DFT results

At the PBEsol on r²SCAN+rVV10 geometries level, an isolated slab with 6 metal-atom layers built from bulk P42/nmc Hf0.5Zr0.5O2 in the (110) orientation (cations ordered in alternating Hf and Zr planes, 2 H2O added to each face of the 26 Å² surface cell, Miller indices for a 3.6 × 3.6 × 5.2 Å cell) (remark: the same calculation in r2SCAN+rVV10 missed its lab check; the bare film is only metastable; it may have no barrier to the lower form; only metastable) shows an adsorption energy per H2O relative to the bare film (negative if favorable) of -1.780 eV.
According to PBEsol on r²SCAN+rVV10 geometries, an unsupported 2-cation-layer HfO2 (001) slab cleaved from the monoclinic P21/c phase (F substituted for O at 2 F per O, 2 O replaced per 26 Å² on each face) (remark: not checked against measurements; the bare film is only metastable) has a formation energy of the F-substituted slab from the clean slab and HF with loss of H2O, per O replaced by 2 F (negative if favourable) of -2.316 eV.
At the LDA on r²SCAN+rVV10 geometries level, a free-standing (100) film of 6 cation layers cut from polar orthorhombic (Pca21) ZrO2 (polar axis c, with 2 NH3 taken up on each face per 26 Å² cell) (remark: not checked against measurements; the bare film is only metastable) shows an adsorption energy per NH3 relative to the bare film (negative if favorable) of -1.230 eV.